* amorphous InGaO_x (In/Ga = 1/2), Ga atom (bonded to 5 O at 1.89 to 2.05 Å), quenched structure 5, no defects: r2SCAN (remark: such values missed their lab check; a learned potential made the glass; the sign means little, as η is near 1) quadrupole coupling C_Q of ⁷¹Ga -18.8 MHz, field-gradient asymmetry η 0.99
* amorphous phase of In-Ga-Zn-O with 5:1:6 cation stoichiometry, Ga atom (bonded to 4 O; 3.61 Å from the defect) at an O vacancy (charge 0; the missing O was bonded to 3 In; nearest metals In at 1.5 Å, In at 2.2 Å, In at 2.6 Å, In at 3.5 Å and Zn at 3.5 Å): HSE06 on r2SCAN geometries (remark: such values missed their lab check; a learned potential made the glass; includes a lasting rearrangement of the glass) quadrupole coupling C_Q of ⁷¹Ga 27.0 MHz
* amorphous phase of In-Ga-Zn-O with 1:2:1 cation stoichiometry, Ga atom (bonded to 4 O; 3.75 Å from the defect) at an O vacancy (charge 0; the missing O was bonded to 2 Ga and 2 Zn; nearest metals Ga at 1.3 Å, Zn at 1.8 Å, Zn at 2.0 Å, Ga at 2.4 Å and Ga at 3.2 Å): LAK on r2SCAN geometries (remark: such values missed their lab check; a learned potential made the glass; includes a lasting rearrangement of the glass) quadrupole coupling C_Q of ⁷¹Ga 16.7 MHz
* amorphous InGaO_x (In/Ga = 3/1), Ga atom (bonded to 4 O; 3.67 Å from the defect) at an O vacancy (charge +2; the missing O was bonded to 3 In and 1 Ga; nearest metals In at 2.0 Å, In at 2.0 Å, Ga at 2.2 Å, In at 2.6 Å and Ga at 3.7 Å): LAK on r2SCAN geometries (remark: such values missed their lab check; a learned potential made the glass; the sign means little, as η is near 1) quadrupole coupling C_Q of ⁷¹Ga -23.3 MHz
* amorphous phase of In-Ga-Zn-O with 1:3:6 cation stoichiometry, Ga atom (bonded to 4 O; 2.69 Å from the defect) at an O vacancy (charge +2; the missing O was bonded to 2 Ga and 1 Zn; nearest metals Ga at 1.8 Å, Zn at 1.9 Å, Ga at 2.7 Å, In at 3.1 Å and Zn at 3.1 Å): LAK on r2SCAN geometries (remark: such values missed their lab check; a learned potential made the glass) quadrupole coupling C_Q of ⁷¹Ga -10.8 MHz
* amorphous GaZnO_x (Ga/Zn = 2/1), Ga atom (neighbours O at 1.89, 1.91, 1.92, 1.99 and 2.10 Å; nearest metal Zn at 2.73 Å; 3.94 Å from the defect) at an O vacancy (charge +2; the missing O was bonded to 2 Ga and 1 Zn; nearest metals Ga at 1.9 Å, Ga at 2.0 Å, Zn at 2.0 Å, Zn at 3.2 Å and Ga at 3.3 Å): HSE06 on r2SCAN geometries (remark: such values missed their lab check; a learned potential made the glass; includes a lasting rearrangement of the glass) quadrupole coupling C_Q of ⁷¹Ga 25.5 MHz, field-gradient asymmetry η 0.52
* amorphous phase of In-Ga-Zn-O with 2:3:1 cation stoichiometry, Ga atom (bonded to 5 O; 3.20 Å from the defect) at interstitial H (charge -1; as a hydroxyl; nearest metals Ga at 2.4 Å, Zn at 2.6 Å, In at 2.8 Å, Ga at 3.0 Å and Ga at 3.1 Å): HSE06 on r2SCAN geometries (remark: such values missed their lab check; a learned potential made the glass; metals trap two of the electrons, and in HSE06 such forms are almost never as stable as charge +1; includes a lasting rearrangement of the glass) quadrupole coupling C_Q of ⁷¹Ga 19.0 MHz
* amorphous In-Ga-Zn oxide (In:Ga:Zn = 2:1:2), Ga atom (bonded to 4 O; 2.91 Å from the defect) at interstitial H (charge +1; as a hydroxyl; nearest metals Ga at 2.4 Å, Zn at 2.4 Å, Ga at 2.9 Å, Zn at 3.0 Å and In at 3.3 Å): HSE06 on r2SCAN geometries (remark: such values missed their lab check; a learned potential made the glass) quadrupole coupling C_Q of ⁷¹Ga 14.8 MHz
* amorphous InGaO_x (In/Ga = 2/1), Ga atom (bonded to 4 O at 1.82 to 1.86 Å), quenched structure 6, no defects: HSE06 on r2SCAN geometries (remark: such values missed their lab check; a learned potential made the glass; the sign means little, as η is near 1) quadrupole coupling C_Q of ⁷¹Ga -4.6 MHz
* amorphous GaZnO_x (Ga/Zn = 5/1), Ga atom (bonded to 4 O; 2.21 Å from the defect) at an O vacancy with one H 2.0 Å away (charge -1; as H on metal; the missing O was bonded to 3 Ga; the metals nearest to the vacant site are Ga at 1.2 Å, Ga at 1.5 Å, Ga at 2.9 Å, Ga at 3.3 Å and Ga at 3.5 Å): r2SCAN (remark: such values missed their lab check; a learned potential made the glass; metals trap two of the electrons; includes a lasting rearrangement of the glass) quadrupole coupling C_Q of ⁷¹Ga -15.9 MHz, field-gradient asymmetry η 0.86
* amorphous phase of In-Ga-Zn-O with 3:1:1 cation stoichiometry, Ga atom (bonded to 4 O at 1.81 to 1.94 Å), quenched structure 7, no defects: r2SCAN (remark: such values missed their lab check; a learned potential made the glass) quadrupole coupling C_Q of ⁷¹Ga 26.8 MHz, field-gradient asymmetry η 0.85
* amorphous GaZnO_x (Ga/Zn = 1/1), Ga atom (with a share of the trapped electrons; neighbours O at 1.87, 1.89 and 1.96 Å; nearest metal Zn at 2.37 Å; 2.72 Å from the defect) at an O vacancy holding one H (charge -1; as H on metal; the missing O was bonded to 1 Ga and 2 Zn; nearest metals Zn at 1.5 Å, Zn at 2.1 Å, Ga at 2.7 Å, Ga at 2.9 Å and Ga at 3.4 Å): r2SCAN (remark: such values missed their lab check; a learned potential made the glass; metals trap two of the electrons; the sign means little, as η is near 1) quadrupole coupling C_Q of ⁷¹Ga 23.9 MHz, field-gradient asymmetry η 0.97
* amorphous Ga2O3, Ga atom (bonded to 5 O; 2.58 Å from the defect) at interstitial H (charge -1; as H on metal; nearest metals Ga at 1.5 Å, Ga at 2.6 Å, Ga at 2.6 Å, Ga at 2.7 Å and Ga at 3.4 Å): r2SCAN (remark: such values missed their lab check; a learned potential made the glass; usually not the lowest form at this charge) quadrupole coupling C_Q of ⁷¹Ga 18.7 MHz, field-gradient asymmetry η 0.13
* amorphous In-Ga-Zn oxide (In:Ga:Zn = 1:3:2), Ga atom (bonded to 4 O; 2.88 Å from the defect) at an O vacancy with one H 2.5 Å away (charge -1; as H on metal; the missing O was bonded to 2 In, 1 Ga and 1 Zn; the metals nearest to the vacant site are In at 1.8 Å, In at 1.9 Å, Ga at 2.3 Å, Zn at 2.5 Å and Zn at 3.7 Å): r2SCAN (remark: such values missed their lab check; a learned potential made the glass; metals trap two of the electrons, and in HSE06 such forms are almost never as stable as charge +1) quadrupole coupling C_Q of ⁷¹Ga 11.1 MHz, field-gradient asymmetry η 0.28
* amorphous In-Ga oxide (In:Ga = 1:5), Ga atom (bonded to 4 O at 1.82 to 1.89 Å) (the 4th highest in coupling of 4 such), defect-free, quenched sample 4: HSE06 on r2SCAN geometries (remark: such values missed their lab check; a learned potential made the glass) quadrupole coupling C_Q of ⁷¹Ga -12.0 MHz
* amorphous InGaO_x (In/Ga = 1/1), Ga atom (bonded to 4 O at 1.82 to 1.84 Å), quenched structure 6, no defects: r2SCAN (remark: such values missed their lab check; a learned potential made the glass) quadrupole coupling C_Q of ⁷¹Ga 11.2 MHz, field-gradient asymmetry η 0.59
* amorphous phase of In-Ga-Zn-O with 1:1:2 cation stoichiometry, Ga atom (bonded to 4 O; 3.97 Å from the defect) at an O vacancy (charge 0; the missing O was bonded to 1 Ga and 3 Zn; nearest metals Ga at 1.4 Å, Zn at 1.7 Å, Zn at 1.7 Å, Zn at 2.3 Å and Zn at 3.3 Å): r2SCAN (remark: such values missed their lab check; a learned potential made the glass; the sign means little, as η is near 1) quadrupole coupling C_Q of ⁷¹Ga 12.7 MHz, field-gradient asymmetry η 0.94
* amorphous In-Ga-Zn oxide (In:Ga:Zn = 3:2:1), Ga atom (bonded to 4 O; 2.73 Å from the defect) at interstitial H (charge +1; as a hydroxyl; nearest metals Ga at 2.4 Å, In at 2.6 Å, Ga at 2.7 Å, Ga at 3.1 Å and Ga at 3.2 Å): HSE06 on r2SCAN geometries (remark: such values missed their lab check; a learned potential made the glass; includes a lasting rearrangement of the glass) quadrupole coupling C_Q of ⁷¹Ga -12.1 MHz
* amorphous phase of In-Ga-Zn-O with 1:4:1 cation stoichiometry, Ga atom (bonded to 5 O at 1.86 to 2.09 Å), quenched structure 8, no defects: r2SCAN (remark: such values missed their lab check; a learned potential made the glass) quadrupole coupling C_Q of ⁷¹Ga 14.5 MHz, field-gradient asymmetry η 0.60
* amorphous In-Ga-Zn oxide (In:Ga:Zn = 2:1:3), Ga atom (bonded to 5 O; to 4 O without the defect; 3.79 Å from the defect) at interstitial H (charge +1; as a hydroxyl; nearest metals Zn at 2.4 Å, Zn at 2.5 Å, In at 2.5 Å, Ga at 2.7 Å and In at 2.7 Å): HSE06 on r2SCAN geometries (remark: such values missed their lab check; a learned potential made the glass; includes a lasting rearrangement of the glass) quadrupole coupling C_Q of ⁷¹Ga 15.0 MHz
* amorphous GaZnO_x (Ga/Zn = 1/2), Ga atom (bonded to 4 O; 2.87 Å from the defect) at an O vacancy (charge 0; the missing O was bonded to 2 Ga and 1 Zn; nearest metals Zn at 1.5 Å, Ga at 1.9 Å, Ga at 2.4 Å, Ga at 2.9 Å and Zn at 3.2 Å): LAK on r2SCAN geometries (remark: such values missed their lab check; a learned potential made the glass; includes a lasting rearrangement of the glass) quadrupole coupling C_Q of ⁷¹Ga 9.0 MHz
* amorphous InGaZnO4 (cooled at 3 K/ps), Ga atom (with a share of the trapped electrons; neighbours O at 1.85, 1.90 and 1.90 Å; nearest metal Zn at 2.71 Å; 1.59 Å from the defect) at an O vacancy (charge 0; the missing O was bonded to 1 In, 1 Ga and 1 Zn; nearest metals Ga at 1.6 Å, Zn at 1.6 Å, In at 1.9 Å, Ga at 3.5 Å and Ga at 3.6 Å): HSE06 on r2SCAN geometries (remark: such values missed their lab check; a learned potential made the glass) quadrupole coupling C_Q of ⁷¹Ga -9.2 MHz, field-gradient asymmetry η 0.52